Simulation summary

formula & symmetry & case & theory & density of states within about 0.2 eV of the Fermi level [states/eV per atom] & energy relative to the unstrained cell [meV/atom] & mean in-plane stress, positive in tension [GPa] \\
\hline
Hf2ZrTi2N5 (hafnium zirconium titanium nitride) & Imm2, no. 44 & biaxially strained by +3% in the (001) plane, cell otherwise fixed & GGA-PBEsol & 0.388 & 36.47 & 17.15 \\